First-principles data

(101) surface of α-cristobalite SiO2 with a single-silanol density of 4.9 nm⁻², etch step (*O)SiF3 + HBr(g) → *OH + SiBrF3(g) (HBr breaking the last Si-O back bond; once the site has reacted with 2 HF), computational cell spanning 1.63 nm² in the surface plane / rev-vdW-DF2//r²SCAN+rVV10 (remark: not checked against measurements; a proton is already shared or passed in the adsorbed state) / adsorption energy before reaction (negative if bound) -0.38 eV